Calculated properties

wurtzite CdSe
functional: r²SCAN+rVV10
density: 5.59 g/cm³
energy above competing phases: -376 meV/atom
cohesive energy: 2.74 eV/atom
experiment: density 5.66 g/cm³ (cadmoselite, wurtzite type, X-ray density), cohesive energy 2.46 eV per atom (Born-Haber cycle)

CaSeTeZn in P3m1
functional: r²SCAN+rVV10
density: 4.61 g/cm³
cohesive energy: 3.57 eV/atom

InO8V3 in P1
functional: r²SCAN+U
density: 4.41 g/cm³
energy above competing phases: 88 meV/atom

tetragonal LaO4V in I41/amd
functional: r2SCAN
density: 4.62 g/cm³
energy above competing phases: -172 meV/atom
cohesive energy: 6.61 eV/atom

Ge3Ta5 in I4/mcm
functional: r2SCAN
density: 14.12 g/cm³
energy above competing phases: -52 meV/atom
cohesive energy: 6.85 eV/atom
states at Fermi level: 0.38 per eV per atom

V2MoOs in Fm-3m
functional: r2SCAN
density: 11.63 g/cm³
energy above competing phases: -44 meV/atom
cohesive energy: 6.11 eV/atom
states at Fermi level: 0.33 per eV per atom

FO2RbSe in Pnma
functional: r2SCAN
density: 3.79 g/cm³
energy above competing phases: -31 meV/atom
cohesive energy: 3.62 eV/atom

Sc3Si3V2 in P63/mcm
functional: r2SCAN
density: 4.00 g/cm³
energy above competing phases: 25 meV/atom
cohesive energy: 5.15 eV/atom
states at Fermi level: 0.29 per eV per atom

Ca3Rh4Ge4 in I-43m
functional: r2SCAN
density: 6.31 g/cm³
energy above competing phases: 20 meV/atom
cohesive energy: 4.78 eV/atom
states at Fermi level: 0.38 per eV per atom

CrDyO6Te in P-31c
functional: r²SCAN+U
density: 6.60 g/cm³
energy above competing phases: -11 meV/atom

In2P4Sr3 in C2/c
functional: r2SCAN
density: 4.17 g/cm³
energy above competing phases: 15 meV/atom
cohesive energy: 3.65 eV/atom
experiment: In2P4Sr3 (orthorhombic, Pnnm): density 4.28 g/cm³ (X-ray density)

Bi3SbTe6 in R-3m
functional: r²SCAN+rVV10
density: 7.29 g/cm³
energy above competing phases: -2 meV/atom
cohesive energy: 2.78 eV/atom

Cu2MgSnTe4 in I-42m
functional: r2SCAN
density: 5.41 g/cm³
energy above competing phases: 24 meV/atom
cohesive energy: 3.11 eV/atom

Cd2OZr3 in P4132
functional: r²SCAN+rVV10
density: 8.06 g/cm³
energy above competing phases: 24 meV/atom
cohesive energy: 4.98 eV/atom
states at Fermi level: 0.65 per eV per atom

AlFe2Pt3 in P4/mmm
functional: r2SCAN
density: 14.29 g/cm³
energy above competing phases: 13 meV/atom
cohesive energy: 5.57 eV/atom
states at Fermi level: 0.36 per eV per atom

AuPt2Zn in P4/mmm
functional: r2SCAN
density: 17.74 g/cm³
energy above competing phases: 35 meV/atom
cohesive energy: 4.34 eV/atom
states at Fermi level: 0.35 per eV per atom

Be2Ca2CuP3 in P63/mmc
functional: r²SCAN+rVV10
density: 3.12 g/cm³
energy above competing phases: 26 meV/atom
cohesive energy: 4.26 eV/atom
states at Fermi level: 0.05 per eV per atom

CInTi2 in P63/mmc
functional: r2SCAN
density: 6.13 g/cm³
energy above competing phases: -40 meV/atom
states at Fermi level: 0.28 per eV per atom
experiment: density 6.2 g/cm³ (theoretical density from lattice parameters)

BaOsSi in P4/nmm
functional: r2SCAN
density: 6.69 g/cm³
energy above competing phases: 1 meV/atom
cohesive energy: 5.39 eV/atom
states at Fermi level: 0.48 per eV per atom

CGeTa2 in P63/mmc
functional: r2SCAN
density: 13.11 g/cm³
energy above competing phases: 1 meV/atom
cohesive energy: 7.39 eV/atom
states at Fermi level: 0.29 per eV per atom

Ba4O19Ta6 in I23
functional: r²SCAN+rVV10
density: 7.33 g/cm³
energy above competing phases: 49 meV/atom
cohesive energy: 7.16 eV/atom

Cu2GeSeTe3Zn in Cm
functional: r²SCAN+rVV10
density: 5.95 g/cm³
energy above competing phases: 44 meV/atom
cohesive energy: 3.27 eV/atom
states at Fermi level: 0.02 per eV per atom

Mo4Ti in I4/m
functional: r2SCAN
density: 9.19 g/cm³
energy above competing phases: 18 meV/atom
cohesive energy: 5.56 eV/atom
states at Fermi level: 0.59 per eV per atom

AuCd2GaSe4 in Cm
functional: r²SCAN+rVV10
density: 6.59 g/cm³
energy above competing phases: 109 meV/atom
cohesive energy: 3.03 eV/atom